DFT results

| Compound | System | Functional | Total spin population on the Ga atoms [electrons] | Total spin population on the O atoms [electrons] | Total spin population on the Re atoms [electrons] |
|---|---|---|---|---|---|
| monoclinic Ga2O3 | Re_Ga defect, charge +2, spin 1, on the Ga site with 6 O at a mean 2.00 Å, about C1 symmetry | r2SCAN on HSE06 geometries | 0.07 | 0.46 | 1.47 |